Task: estimate the r²SCAN+rVV10 result for the reaction Hf(N2H4)* + N2H4(g) → Hf(N2H4)2* at a top Hf atom (originally bonded to 6 F) on HfF4(100) surface (surface area of 1.52 nm² per cell) (remark: not checked against measurements).
Answer: reaction energy of the ligand's uptake -1.46 eV

Task: estimate the RPBE//r²SCAN+rVV10 result for the reaction ZrBr* + F* + HBr(g) → ZrBr2* + HF(g) at a top Zr atom (originally bonded to 6 F) on glassy ZrF4 (surface area of 1.39 nm² per cell) (remark: not checked against measurements; one site of one small amorphous model).
Answer: reaction energy of the ligand's uptake 0.74 eV

Q: What does RPBE//r²SCAN+rVV10 give for the reaction Fe* + pyridine(g) → Fe(py)* (py = pyridine) at a top Fe atom (originally bonded to 5 Cl) on FeCl2(10-14) surface (surface area of 1.50 nm² per cell) (remark: not checked against measurements; its electronic state is in doubt)?
A: The reaction energy of the ligand's uptake is -0.51 eV.

Q: What does RPBE//r²SCAN+rVV10 give for the reaction Sc* + DME(g) → Sc(DME)* (DME = 1,2-dimethoxyethane) at a top Sc atom (originally bonded to 5 F) on ScF3(100) at its fivefold site (1.62 nm² cell) (remark: not checked against measurements; includes a rearrangement of the surface)?
A: The reaction energy of the ligand's uptake is -0.35 eV.